Computed values

When a (001)-oriented slab of TaV₅W₆ (about 13 Å thick ({110} on the underlying cubic axes)) is calculated with HSE06 hybrid DFT, the density of states within about 0.2 eV of the Fermi energy is 0.683 states/eV per atom.
When a neutral Nᵢ center in Zr₁₀In₃Bi₃ in P6̄2m, hexagonal (32-atom cell) is calculated with DFT (PBEsol), the density of states within about 0.4 eV of the Fermi energy is 0.692 states/eV per atom.